Computed values

When Cs₂SiP₂ (Ibam) is calculated with r2SCAN+rVV10, the ρ_calc is 3.65 g/cm³. We ran r2SCAN meta-GGA on Sc₃SbO₇ (C222₁) and found that its ρ_calc is 4.84 g/cm³. When C10H5Cl4NS2 (P21) is calculated with r2SCAN+rVV10, the ρ_calc is 1.81 g/cm³. We ran r2SCAN+rVV10 on mercury selenide (HgSe) (Pm3̄n) (remark: elastically unstable) and found that its ρ_calc is 6.41 g/cm³. Experiment gives HgSe (cubic, F-43m) a density of 8.21 g/cm³ (298 K). When Ta₂CrMn intermetallic (Fm3̄m) is calculated with r2SCAN meta-GGA, the ρ_calc is 13.5 g/cm³. When barium gold nitride (Ba₅AuN) (C2/c) is calculated with r2SCAN meta-GGA, the ρ_calc is 3.96 g/cm³. We ran r2SCAN meta-GGA on Sc3AuN (R-3c) and found that its ρ_calc is 6.82 g/cm³. We ran r2SCAN meta-GGA on MgNiSn₃ intermetallic (Cmmm) and found that its ρ_calc is 6.30 g/cm³. We ran r2SCAN meta-GGA on Mg3Hf2Zr2 (Cmmm) and found that its ρ_calc is 6.29 g/cm³. When scandium indium oxide (ScInO₃) (Pnma) is calculated with r2SCAN meta-GGA, the ρ_calc is 5.78 g/cm³. We ran r2SCAN+U on iron indium gallium fluoride (FeInGaF₆) (C2) and found that its ρ_calc is 4.02 g/cm³. We ran r2SCAN meta-GGA on Zn₆Ga₁₂Al intermetallic (R3̄) and found that its ρ_calc is 6.23 g/cm³. When Cu2MnSbO4 (P-3m1) is calculated with r2SCAN+U (remark: elastically unstable), the ρ_calc is 5.51 g/cm³. We ran r2SCAN meta-GGA on Ba₅Ni intermetallic (Cm) and found that its ρ_calc is 3.89 g/cm³. When BaCa2Au (Cmcm) is calculated with r2SCAN meta-GGA, the ρ_calc is 4.55 g/cm³. We ran r2SCAN meta-GGA on Ba₂ZnTeO₆ (R3̄m) and found that its ρ_calc is 6.63 g/cm³.